We ran r2SCAN meta-GGA on the ZnBe$_{3}$Se$_{4}$(11$\bar{2}$0) surface in #160 and found that its semilocal ionisation potential IP = E$_{vac}$ − E$_{V}$ is 5.69 eV and its EA (semi-local DFT) is 3.00 eV.